DFT-PBE run on orthorhombic BaAl2Si2 in Pnma, under biaxial strain of -0.75% in the (001) plane finished: longest Si–neighbour distance in the first coordination sphere = 2.572 Å
DFT-PBEsol run on PtNiSi2 in Pmn21 finished: longest Si–neighbour distance in the first coordination sphere = 2.737 Å
DFT-PBEsol run on monoclinic CoPdSi2 in P21, [010] axis strained uniaxially by +1.5% finished: longest Si–neighbour distance in the first coordination sphere = 2.971 Å, mean ε_trans = -0.555 %
DFT-PBEsol run on monoclinic ordered W0.5Mo0.5Si2 in P2, under biaxial strain of +1.6% in the (010) plane finished: longest Si–neighbour distance in the first coordination sphere = 2.710 Å, relative change in the (010) interplanar spacing = -0.773 %
DFT (r2SCAN) run on monoclinic ordered Hf0.125Ti0.875Si in Cm, [010] axis strained uniaxially by -1.6% finished: longest Si–neighbour distance in the first coordination sphere = 2.821 Å, mean ε_trans = 0.475 %
DFT-PBE run on orthorhombic titanium monosilicide in Cmmm finished: longest Si–neighbour distance in the first coordination sphere = 2.840 Å
DFT-PBEsol run on orthorhombic ordered Si0.5Sn0.5 in Pmma, under biaxial strain of -2.4% in the (100) plane finished: longest Si–neighbour distance in the first coordination sphere = 2.551 Å, relative change in the (100) interplanar spacing = 1.617 %
DFT-PBE run on orthorhombic Mo2RuCoSi2 in Pmmm, under biaxial strain of +1.2% in the (001) plane finished: longest Si–neighbour distance in the first coordination sphere = 2.990 Å, relative change in the (001) interplanar spacing = -1.185 %
DFT-PBEsol run on monoclinic RuNiSi2 in P21, [001] axis strained uniaxially by +1.6% finished: longest Si–neighbour distance in the first coordination sphere = 2.923 Å, mean ε_trans = -0.488 %
DFT-PBEsol run on orthorhombic CoNi4Si10 in Immm, under biaxial strain of +2.4% in the (001) plane finished: longest Si–neighbour distance in the first coordination sphere = 2.368 Å, relative change in the (001) interplanar spacing = -1.882 %
DFT-PBE run on orthorhombic Ti2NbVSi4 in Pmmm, under biaxial strain of -1.5% in the (001) plane finished: longest Si–neighbour distance in the first coordination sphere = 2.943 Å, relative change in the (001) interplanar spacing = 1.693 %
DFT-PBE run on monoclinic HfSi2O6 in C2, under biaxial strain of +1.6% in the (001) plane finished: longest Si–neighbour distance in the first coordination sphere = 1.640 Å, relative change in the (001) interplanar spacing = -0.765 %
DFT (LDA) run on orthorhombic W2MoSi6 in C222, under biaxial strain of -1.2% in the (010) plane finished: longest Si–neighbour distance in the first coordination sphere = 2.685 Å, relative change in the (010) interplanar spacing = 0.672 %
DFT-PBEsol run on C49-titanium disilicide, [010] axis strained uniaxially by -0.75% finished: longest Si–neighbour distance in the first coordination sphere = 3.082 Å, mean ε_trans = 0.122 %
DFT-PBEsol run on orthorhombic Sc3Co2Si3 in Cmcm finished: longest Si–neighbour distance in the first coordination sphere = 3.018 Å
DFT-PBEsol run on thortveitite (Sc2Si2O7) in C2/m, -2% biaxial strain in the (001) plane finished: longest Si–neighbour distance in the first coordination sphere = 1.642 Å, relative change in the (001) interplanar spacing = 2.060 %